Formula	System	Method	Bader charge of the reacting Ru atom at the transition state [e]	Bader charge of the reacting Mo atom at the transition state [e]	Bader charge of the reacting F atom at the transition state [e]
clean ruthenium (0001) surface	reaction MoOF4 → MoOF3* + F*, 1.01 nm² cell	r2SCAN+rVV10	0.28	2.19	-0.67